DFT results

RuN3O3Br (P63mc), on the lattice of FeN3O3Br / r²SCAN+D3(BJ) / calculated lowest direct bandgap: 1.276 eV
MoPd<sub>3</sub>Te<sub>2</sub>Se<sub>6</sub> (P1) / PET-OMAD-S (machine-learned potential) / K<sub>0</sub>: 60 GPa
PbPdPt2O6 (Cmmm) / MACE-MPA-0 (machine-learned potential) (remark: without LO-TO splitting) / highest Γ-point phonon frequency: 566 cm-1
Ca-Cd-Al compound Ca<sub>5</sub>Cd<sub>4</sub>Al (P4/mmm) / r²SCAN+SOC (remark: doubtful) / density of states within about 0.2 eV of the Fermi energy: 0.570 states/eV per atom